When B2 MnV is calculated with SevenNet-l3i5 (machine-learned potential), the Hill-averaged shear modulus GH is 48.92 GPa, the E_Hill is 137.2 GPa, the elastic stiffness c11 is 297.9 GPa, the elastic stiffness c12 is 202.6 GPa, the elastic stiffness c44 is 49.77 GPa and the VRH Poisson's ratio is 0.402.